Computed values

[r²SCAN+SOC] CoPd9Pt2 (P4/mmm): MAE/V = -1.29 MJ/m³, magnetic anisotropy ΔE = -1.4 meV per magnetic atom
[r²SCAN with HSE06 band edges] Sr₃B₆O₁₁F₂ (#4), vacancy on the boron sublattice, 2a position (0.1, 0.86, 0.94), optimal growth conditions for forming this defect: formation energy (E_F = E_g/2) = 2.02 eV
[r2SCAN] Y2NiIrB2N2 (P-4m2): B quadrupolar coupling constant C_Q (absolute value) = 1.07 MHz, highest-frequency B NQR line = 0.577 MHz
[r²SCAN+rVV10 with HSE06 band edges] rhombohedral KTbS₂(101̄4) on top of cubic ZnGa₂O₄(100) (remark: 4f levels left out; this method missed its lab check): band offset VBM(film) − VBM(substrate) = 2.29 eV, band offset CBM(film) − CBM(substrate) = 1.01 eV
[r²SCAN+SOC] Nb₂MnNi₃ (#194): Mn orbital moment for magnetization along the c axis = 0.004 μ_B, Ni orbital moment for magnetization along the c axis = 0.017 μ_B, m_orb(Nb) for M ∥ a = -0.003 μ_B, m_orb(Mn) for M ∥ a = 0.015 μ_B, m_orb(Ni) for M ∥ a = 0.009 μ_B
[r²SCAN+rVV10 with HSE06 band edges] α-SnO, substitutional antimony impurity at the tin site, in the growth regime where the defect forms most readily (remark: further charges may be stable): formation energy E_f of the defect with charge +1 for a Fermi level at the top of the valence band = 0.82 eV
[r2SCAN] ZnCo₂Se₄ (#227): polaronic hole mass = 2.8 m_e
[r2SCAN] YbAgGe (#189): lowest volume plasmon energy E_p = 14.27 eV, spectral width of the hyperbolic regime = 0.00 eV
[r²SCAN+SOC] YTi (#57): orbital magnetic moment of yttrium with spins along the b axis = -0.003 μ_B, Y orbital moment for magnetization along the c axis = -0.002 μ_B, Ti orbital moment for magnetization along the c axis = -0.014 μ_B
[r²SCAN+rVV10] K₃AuCl₆ (#14), Mössbauer signal from 197Au nuclei: nuclear quadrupole splitting of Au = -0.62 mm/s, gold electric field gradient (V_zz) = -5.87 ×10²¹ V/m², asymmetry parameter of the electric field gradient at Au = 0.05
[r2SCAN] MgPtIn₄ (#63): platinum electric field gradient (V_zz) = -5.83 ×10²¹ V/m², asymmetry parameter of the electric field gradient at Pt = 0.57
[r²SCAN+rVV10] Ba₂Ni₂Zn (#12): ΔE_f = -0.11 eV atom⁻¹